DFT (r2SCAN) run on NbNi3, (001) film, about 14 Å thick, with Sn for the outermost Nb finished: N(E) within ~0.2 eV of E_F = 0.707 states/eV per atom
r2SCAN+D3(BJ) run on rhombohedral InSb2Se (space group R3m) finished: cell volume per atom = 28.6 Å^3/atom
vdW-DF2 run on Mn3Ni (space group P63/mmc) (remark: doubtful: it includes the strain energy of another functional's geometry) finished: ΔH_f = 0.02 eV per atom
DFT (r2SCAN) run on Co3Pd2Pt, film, in (100) orientation,, thickness t ≈ 11 Å (ordered-cell indices), Cu substitution at the outermost Pd sites finished: total magnetic moment per atom = 1.12 μB per atom
hybrid DFT (HSE06) run on trigonal NbSe7TeW3 (space group P3m1), point defect Vac_W[0] (site 2 of 3), 48-atom supercell, elemental reference states (remark: doubtful: it includes the strain energy of another functional's geometry) finished: defect formation enthalpy ΔH_f = 3.71 eV
hybrid DFT (HSE06) run on hexagonal Ga3Nb3Sb3Ti7 (space group P-62m), point defect Vac_Ti[0] (15-fold site), 32-atom supercell, elemental reference states (remark: doubtful: it includes the strain energy of another functional's geometry) finished: defect formation enthalpy ΔH_f = 1.74 eV
PET-MAD-S 1.6 (machine-learned potential) run on monoclinic Nb3PS6 (space group P2_1/m) finished: ΔH_f = -0.88 eV per atom
hybrid DFT (HSE06) run on trigonal Au2In6Sn (space group P-3m1), point defect Vac_Sn[0], 36-atom supercell finished: N(E) within ~0.4 eV of E_F = 0.344 states/eV per atom
DFT (LDA) run on orthorhombic zinc monoselenide(010) surface (space group Pmmn), film 12.3 angstroms in thickness finished: E_vac − E_CBM = 4.27 eV; vs experiment: ZnSe (cubic, F-43m): electron affinity 4.09 eV
hybrid DFT (HSE06) run on monoclinic BrCl3Mo (space group C2/m) (remark: doubtful) finished: conduction-band effective mass = 2.94 m0
DFT (r2SCAN) run on hexagonal AlN2SiTi4 (space group P-6m2), point defect Vac_N[0], 32-atom supercell finished: N(E) within ~0.4 eV of E_F = 0.492 states/eV per atom
MACE-MPA-0 (machine-learned potential) run on hexagonal Sb3Ti2Zr3 (space group P6_3/mcm), point defect W_Ti, 1 of 8 replaced finished: substitution energy = 1.84 eV
r2SCAN+rVV10 run on tetragonal STeZn2 (space group P-4m2) finished: ΔE_mix vs. F-43m ZnS and F-43m ZnTe = 66.87 meV per atom
DFT-PBEsol run on monoclinic AuPd8Sr3 (space group C2/m), point defect Sr_Pd[0] (7-fold site), 36-atom supercell finished: N(E) within ~0.4 eV of E_F = 0.539 states/eV per atom
DFT (LDA) run on trigonal AgCuIn2Ni2(11-20) surface (space group P3m1), film 8.7 angstroms in thickness finished: work function Φ = 4.52 eV
DFT (LDA) run on tetragonal Ag2AuIn(100) surface (space group I4/mmm), film 8.2 angstroms in thickness (remark: doubtful: it includes the strain energy of another functional's geometry) finished: specific surface energy = 1.22 J/m2
MS-PBEl run on orthorhombic CaInNSr(110) surface (space group Cmcm), film 10.6 angstroms in thickness finished: work function Φ = 2.45 eV
DFT (LDA) run on Sc5Si3 (space group P63/mcm) finished: N(E) within ~0.4 eV of E_F = 0.705 states/eV per atom
DFT-PBEsol run on orthorhombic Hf3Ir6Sc2Y (space group Immm) finished: cell volume per atom = 17.1 Å^3/atom
TM run on tetragonal NbTa4W(110) surface (space group P4/mmm), film 9.2 angstroms in thickness finished: work function Φ = 4.81 eV
HISS run on platinum monosilicide, film, in (110) orientation,, thickness ≈ 8 Å finished: work function Φ = 4.97 eV
DFT-PBEsol run on orthorhombic MoSi3Ti4 (space group Cmmm) finished: N(E) within ~0.4 eV of E_F = 0.793 states/eV per atom
AM05 run on tetragonal Au4Ni(110) surface (space group I4/m), film 13.4 angstroms in thickness finished: N(E) within ~0.2 eV of E_F = 0.540 states/eV per atom
hybrid DFT (HSE06) run on tetragonal Ca4In2O(001) surface (space group I4_1/amd), film 6.8 angstroms in thickness (remark: doubtful) finished: work function Φ = 3.10 eV
hybrid DFT (HSE06) run on Al6Ta, film, in (101) orientation,, thickness ≈ 8 Å, indexed as {771} in the underlying cubic cell, Cu substituted for the outermost Al finished: calculated energy gap = 0.00 eV
optPBE-vdW run on cubic NTi3Zn3 (space group Fd-3m), point defect Zr_Ti, 1 of 12 replaced finished: N(E) within ~0.4 eV of E_F = 0.749 states/eV per atom
r2SCAN+rVV10 run on TiPdTe4 (space group P-3m1), Ni substituting for Pd, 1 in 4 finished: N(E) within ~0.4 eV of E_F = 0.604 states/eV per atom
DFT (r2SCAN) run on cubic FeGaHfRu (space group F-43m), point defect Vac_Fe[0], 32-atom supercell, elemental reference states finished: defect formation enthalpy ΔH_f = -0.34 eV
PBE0 run on orthorhombic manganese(III) orthophosphate (space group Pnma), point defect Ti_Mn, 12.5% Ti-doped (remark: not the ground state) finished: calculated ε(lowest unoccupied) − ε(highest occupied) = 0.765 eV, M_tot per cell = 29 Bohr magnetons, largest on-site spin moment = 4.025 Bohr magnetons
DFT (LDA) run on ScZr2Zn6, (10-10) film, about 13 Å thick ({11-20} on the underlying hexagonal axes) finished: N(E) within ~0.2 eV of E_F = 0.996 states/eV per atom
DFT (r2SCAN) run on orthorhombic NiVZr (space group Amm2), point defect Va_Ni[0] (next to 2 Ni, 4 V and 6 Zr), 36-atom supercell finished: N(E) within ~0.4 eV of E_F = 1.134 states/eV per atom
r2SCANh run on orthorhombic PdSiZr (space group Pnma), vanadium-on-zirconium substitution, 1 of 8 replaced finished: calculated ε(lowest unoccupied) − ε(highest occupied) = 0.000 eV, M_tot per cell = 1 Bohr magnetons, largest on-site spin moment = 1.980 Bohr magnetons